Simulation summary

Ni-doped tetragonal (P42/nmc) HfO$_2$ with Ni on 6.25% of cation sites and compensating vacancies on 3.12% of O sites, zero stress, one Hf$_{30}$Ni$_2$O$_{62}$ special quasirandom structure (SQS); HSE06 (remark: not checked against measurements; the tetragonal cell is distorted, and is tetragonal only on average); shortest axis of the pseudocubic unit cell 5.068 Å; intermediate pseudocubic lattice parameter 5.072 Å; longest pseudocubic lattice constant 5.150 Å